Calculated properties

Compound, Symmetry, System, Theory, E_surf [J m-2]
PrMnRhSi2, "I-4m2, #119", (103) face, r²SCAN, 1.5
Rb5TlSe4, "Pmmn, #59", (010) face, r2SCAN+rVV10, 0.3